First-principles data

VSi₁₇N₂₄ in Pm, double counting: following, bands: pbesol, kelvin: 600 | PBEsol+DMFT at 600 K, paramagnetic | paramagnet's gap by DMFT: 0.0 eV | paramagnet's largest lasting local moment along one axis by DMFT: 0.90 μB | largest instantaneous local moment along one axis by DMFT: 1.70 μB